Computed values

r2SCAN gives Cd$_3$ZnSe$_4$ in P2$_1$, no. 4 (+1% uniaxial deformation along [001]) a volume of 27 Å³/atom.

PBE gives NaSbF$_6$ in Fm$\bar{3}$m, no. 225 (+0.8% uniaxial deformation along [110]) a CBM effective mass of 0.90 m_e.

HSE06 gives rhombohedral GeTe a calculated energy gap of 0.7 eV. In the lab, GeTe (R3m) shows an optical gap of 0.8 eV (crystalline, approximate absorption edge, probably Burstein-shifted above the true gap).

PBEsol gives a sheet of WS2 (+3% biaxial strain in its plane) a calculated energy gap of 1.3 eV.